Calculated properties

Ag2ReCl6 (Fm-3m) | WC | maximum atom-resolved spin moment: 1.926 μ_B | median of the energy distribution of optical transitions: 5.718 eV
CrNi3Al2 (Cmmm), 120° spiral spin structure | DFT (LDA) | maximum atom-resolved spin moment: 2.184 μ_B
RbPrS2 (R-3m), under biaxial strain of +1.5% in the (0001) plane, other dimensions fixed | PBEsol+U+SOC (remark: doubtful: the run may have ended in a false, metastable or unconverged electronic or spin state) | maximum atom-resolved spin moment: 1.889 μ_B | magnitude of the largest atomic orbital magnetic moment: 0.793 μ_B
CsPrS2 (R-3m), at 1 GPa | DFT (r2SCAN) | maximum atom-resolved spin moment: 1.860 μ_B